{"compound": "ordered Ga0.5Al0.5N", "space_group": "#115", "method": "PET-OMat-S (machine-learned potential)", "mean atomic volume [Å³/atom]": 11.2}
{"compound": "Bi2Te3-type indium sesquitelluride", "space_group": "#166", "system": "substitutional Bi impurity at the Te site (6-fold site), dopant: Bi, 16.7%", "method": "PBE+D3", "DOS within ~0.4 eV of EF [states/eV per atom]": 0.417}
{"compound": "ordered Si0.5Ge0.5", "space_group": "#156", "system": "neutral Si monovacancy (next to 4 Si), 32-site supercell", "method": "DFT-PBEsol", "mean radial displacement of the defect's first coordination shell (positive outward) [Å]": -0.159, "greatest distance moved by any host atom [Å]": 0.527}
{"compound": "ZrSiC2", "space_group": "#160", "method": "DFT-PBE", "lowest q = 0 optical phonon frequency ν_opt (minus sign if imaginary) [cm⁻¹]": 135.2}
{"compound": "CuI (cuprous iodide)", "space_group": "#156", "method": "DFT (LDA)", "harmonic average of the effective mass of holes over crystal directions [m_0]": 0.634, "lab value": "CuI (F-43m): hole mass = 1.4 m_e (from emission band temperature shift, exciton-electron collision emission)"}
{"compound": "CdHgTe2", "system": "(11-20) film, about 9 Å thick ({110} on the underlying cubic axes)", "method": "LAK", "CBM depth below vacuum [eV]": 3.93}
{"compound": "chalcopyrite CGSe", "space_group": "#122", "system": "(110) face, d_slab = 8.0 Å", "method": "DFT-PBE", "calculated E_gap [eV]": 0.99, "lab value": "bulk CuGaSe2 (chalcopyrite, I-42d): band gap = 1.66 eV"}
{"compound": "TiVO4", "space_group": "#65", "system": "(100) face, d_slab = 9.7 Å", "method": "DFT-PBEsol", "net magnetic moment μ [μB per atom]": 0.17}
{"compound": "ordered Sn0.2Si0.1Ge0.7", "space_group": "#8", "method": "DFT-r2SCAN", "DOS within ~0.4 eV of EF [states/eV per atom]": 0.029}
{"compound": "Al3N2P", "space_group": "#156", "system": "neutral Al monovacancy (site 3 of 6), 36-atom cell, μi = μi(pure element)", "method": "DFT-r2SCAN", "formation enthalpy [eV]": 5.46}
{"compound": "IrCu5Al6", "space_group": "Pmmm", "system": "neutral Cu vacancy (next to 8 Al), 24-atom cell", "method": "DFT-r2SCAN", "DOS within ~0.4 eV of EF [states/eV per atom]": 0.221}
{"compound": "HfVSe4", "space_group": "#12", "system": "2D sheet, 1 monolayer", "method": "DFT-PBE", "vacuum work function [eV]": 5.46}